{"compound": "Pd12SiBi3", "space_group": "P4/mmm", "method": "r2SCAN", "average volume of palladium atoms by Bader partitioning [Å³]": 16.2, "average volume of silicon atoms by Bader partitioning [Å³]": 12.4, "average volume of bismuth atoms by Bader partitioning [Å³]": 18.9}
{"compound": "Mn2PdN", "space_group": "R-3m", "method": "r2SCAN", "average volume of manganese atoms by Bader partitioning [Å³]": 9.9, "average volume of palladium atoms by Bader partitioning [Å³]": 18.6, "average volume of nitrogen atoms by Bader partitioning [Å³]": 10.4}
{"compound": "Y3Sc3CoIn2", "space_group": "P-62m", "method": "r2SCAN", "average volume of yttrium atoms by Bader partitioning [Å³]": 19.3, "average volume of scandium atoms by Bader partitioning [Å³]": 15.5, "average volume of cobalt atoms by Bader partitioning [Å³]": 36.6, "average volume of indium atoms by Bader partitioning [Å³]": 41.9}
{"compound": "hexahydroborite (Ca[B(OH)4]2·2H2O)", "method": "r2SCAN+rVV10", "average volume of calcium atoms by Bader partitioning [Å³]": 11.6, "average volume of hydrogen atoms by Bader partitioning [Å³]": 1.8, "average volume of boron atoms by Bader partitioning [Å³]": 1.2, "average volume of oxygen atoms by Bader partitioning [Å³]": 15.8}
{"compound": "Ba2CaZn3", "space_group": "Cmmm", "method": "r2SCAN", "average volume of barium atoms by Bader partitioning [Å³]": 30.6, "average volume of calcium atoms by Bader partitioning [Å³]": 16.5, "average volume of zinc atoms by Bader partitioning [Å³]": 35.1}
{"compound": "Cs2Pd2Au", "space_group": "R-3m", "method": "r2SCAN+rVV10", "average volume of cesium atoms by Bader partitioning [Å³]": 64.0, "average volume of palladium atoms by Bader partitioning [Å³]": 22.2, "average volume of gold atoms by Bader partitioning [Å³]": 27.4}
{"compound": "Li4SrN2", "space_group": "I4_1/amd", "method": "r2SCAN", "average volume of lithium atoms by Bader partitioning [Å³]": 3.7, "average volume of strontium atoms by Bader partitioning [Å³]": 20.9, "average volume of nitrogen atoms by Bader partitioning [Å³]": 30.6}
{"compound": "CuScW2O8", "space_group": "C2/c", "method": "r2SCAN", "average volume of copper atoms by Bader partitioning [Å³]": 10.3, "average volume of scandium atoms by Bader partitioning [Å³]": 8.5, "average volume of tungsten atoms by Bader partitioning [Å³]": 9.0, "average volume of oxygen atoms by Bader partitioning [Å³]": 12.5}
{"compound": "NpCoGe", "space_group": "P-1", "method": "r2SCAN", "average volume of neptunium atoms by Bader partitioning [Å³]": 23.0, "average volume of cobalt atoms by Bader partitioning [Å³]": 13.0, "average volume of germanium atoms by Bader partitioning [Å³]": 20.8}
{"compound": "Ru(HF2)F3", "space_group": "C2/c", "method": "r2SCAN+rVV10", "average volume of ruthenium atoms by Bader partitioning [Å³]": 10.7, "average volume of hydrogen atoms by Bader partitioning [Å³]": 0.8, "average volume of fluorine atoms by Bader partitioning [Å³]": 14.1}
{"compound": "NbIBr3Cl", "space_group": "P-1", "method": "r2SCAN+rVV10", "average volume of niobium atoms by Bader partitioning [Å³]": 12.4, "average volume of iodine atoms by Bader partitioning [Å³]": 43.8, "average volume of bromine atoms by Bader partitioning [Å³]": 34.7, "average volume of chlorine atoms by Bader partitioning [Å³]": 31.1}
{"compound": "SrLaSn", "space_group": "P6_3/mmc", "method": "r2SCAN", "average volume of strontium atoms by Bader partitioning [Å³]": 22.8, "average volume of lanthanum atoms by Bader partitioning [Å³]": 29.1, "average volume of tin atoms by Bader partitioning [Å³]": 49.2}
{"compound": "Ca2Al", "space_group": "I4/mmm", "method": "r2SCAN", "average volume of calcium atoms by Bader partitioning [Å³]": 19.3, "average volume of aluminum atoms by Bader partitioning [Å³]": 55.1}
{"compound": "CaBiVO5", "space_group": "P-1", "method": "r2SCAN", "average volume of calcium atoms by Bader partitioning [Å³]": 12.1, "average volume of bismuth atoms by Bader partitioning [Å³]": 20.0, "average volume of vanadium atoms by Bader partitioning [Å³]": 7.5, "average volume of oxygen atoms by Bader partitioning [Å³]": 15.7}
{"compound": "HfTiTa14", "space_group": "Cmmm", "method": "r2SCAN", "average volume of hafnium atoms by Bader partitioning [Å³]": 15.6, "average volume of titanium atoms by Bader partitioning [Å³]": 11.5, "average volume of tantalum atoms by Bader partitioning [Å³]": 18.9}
{"compound": "CdSbP", "space_group": "C2", "method": "r2SCAN+rVV10", "average volume of cadmium atoms by Bader partitioning [Å³]": 22.9, "average volume of antimony atoms by Bader partitioning [Å³]": 31.6, "average volume of phosphorus atoms by Bader partitioning [Å³]": 24.2}
{"compound": "Rb3Bi2SbTe6", "space_group": "C2/m", "method": "r2SCAN+rVV10", "average volume of rubidium atoms by Bader partitioning [Å³]": 30.2, "average volume of bismuth atoms by Bader partitioning [Å³]": 26.8, "average volume of antimony atoms by Bader partitioning [Å³]": 25.6, "average volume of tellurium atoms by Bader partitioning [Å³]": 47.3}
{"compound": "FrHgF3", "space_group": "Pm-3m", "method": "r2SCAN", "average volume of francium atoms by Bader partitioning [Å³]": 36.2, "average volume of mercury atoms by Bader partitioning [Å³]": 17.6, "average volume of fluorine atoms by Bader partitioning [Å³]": 14.8}
{"compound": "BaCoAm2S5", "space_group": "I4/mcm", "method": "r2SCAN", "average volume of barium atoms by Bader partitioning [Å³]": 25.4, "average volume of cobalt atoms by Bader partitioning [Å³]": 12.2, "average volume of americium atoms by Bader partitioning [Å³]": 19.4, "average volume of sulfur atoms by Bader partitioning [Å³]": 25.3}
{"compound": "La6MgAg", "space_group": "I4/mmm", "method": "r2SCAN", "average volume of lanthanum atoms by Bader partitioning [Å³]": 35.2, "average volume of magnesium atoms by Bader partitioning [Å³]": 27.3, "average volume of silver atoms by Bader partitioning [Å³]": 35.2}
{"compound": "Ca2PdZn2P3", "space_group": "P6_3/mmc", "method": "r2SCAN", "average volume of calcium atoms by Bader partitioning [Å³]": 13.5, "average volume of palladium atoms by Bader partitioning [Å³]": 21.6, "average volume of zinc atoms by Bader partitioning [Å³]": 14.2, "average volume of phosphorus atoms by Bader partitioning [Å³]": 26.1}
{"compound": "NaSrVO4", "space_group": "P2_1/c", "method": "r2SCAN", "average volume of sodium atoms by Bader partitioning [Å³]": 9.0, "average volume of strontium atoms by Bader partitioning [Å³]": 16.3, "average volume of vanadium atoms by Bader partitioning [Å³]": 7.5, "average volume of oxygen atoms by Bader partitioning [Å³]": 16.8}
{"compound": "TiVTe4", "space_group": "C2/m", "method": "r2SCAN+rVV10", "average volume of titanium atoms by Bader partitioning [Å³]": 10.8, "average volume of vanadium atoms by Bader partitioning [Å³]": 11.7, "average volume of tellurium atoms by Bader partitioning [Å³]": 34.3}
{"compound": "Hf3V8Mo", "space_group": "R3m", "method": "r2SCAN", "average volume of hafnium atoms by Bader partitioning [Å³]": 15.9, "average volume of vanadium atoms by Bader partitioning [Å³]": 15.0, "average volume of molybdenum atoms by Bader partitioning [Å³]": 20.9}
{"compound": "AmMoO5", "space_group": "P21/c", "method": "r2SCAN", "average volume of americium atoms by Bader partitioning [Å³]": 15.5, "average volume of molybdenum atoms by Bader partitioning [Å³]": 10.0, "average volume of oxygen atoms by Bader partitioning [Å³]": 14.7}
{"compound": "Ca3SiN3H", "space_group": "C2/c", "method": "r2SCAN", "average volume of calcium atoms by Bader partitioning [Å³]": 13.1, "average volume of silicon atoms by Bader partitioning [Å³]": 3.3, "average volume of nitrogen atoms by Bader partitioning [Å³]": 17.9, "average volume of hydrogen atoms by Bader partitioning [Å³]": 14.8}
{"compound": "Sr2PtSi2", "space_group": "C2/m", "method": "r2SCAN", "average volume of strontium atoms by Bader partitioning [Å³]": 20.2, "average volume of platinum atoms by Bader partitioning [Å³]": 29.4, "average volume of silicon atoms by Bader partitioning [Å³]": 26.1}
{"compound": "AgHgPaBr6", "space_group": "P-31c", "method": "r2SCAN+rVV10", "average volume of silver atoms by Bader partitioning [Å³]": 19.5, "average volume of mercury atoms by Bader partitioning [Å³]": 43.0, "average volume of protactinium atoms by Bader partitioning [Å³]": 18.9, "average volume of bromine atoms by Bader partitioning [Å³]": 36.5}
{"compound": "Mg2ZnSnF8", "space_group": "Cmmm", "method": "r2SCAN", "average volume of magnesium atoms by Bader partitioning [Å³]": 4.8, "average volume of zinc atoms by Bader partitioning [Å³]": 8.7, "average volume of tin atoms by Bader partitioning [Å³]": 18.3, "average volume of fluorine atoms by Bader partitioning [Å³]": 14.8}
{"compound": "C20H24N2O6S2", "space_group": "P-1", "method": "r2SCAN+rVV10", "average volume of carbon atoms by Bader partitioning [Å³]": 9.8, "average volume of hydrogen atoms by Bader partitioning [Å³]": 6.0, "average volume of oxygen atoms by Bader partitioning [Å³]": 17.9, "average volume of nitrogen atoms by Bader partitioning [Å³]": 13.6, "average volume of sulfur atoms by Bader partitioning [Å³]": 5.7}
{"compound": "PdPtF6", "space_group": "R-3", "method": "r2SCAN", "average volume of palladium atoms by Bader partitioning [Å³]": 14.5, "average volume of platinum atoms by Bader partitioning [Å³]": 12.2, "average volume of fluorine atoms by Bader partitioning [Å³]": 13.0}
{"compound": "K2HgTeSe", "space_group": "P2_1/m", "method": "r2SCAN+rVV10", "average volume of potassium atoms by Bader partitioning [Å³]": 23.1, "average volume of mercury atoms by Bader partitioning [Å³]": 28.4, "average volume of tellurium atoms by Bader partitioning [Å³]": 51.0, "average volume of selenium atoms by Bader partitioning [Å³]": 46.6}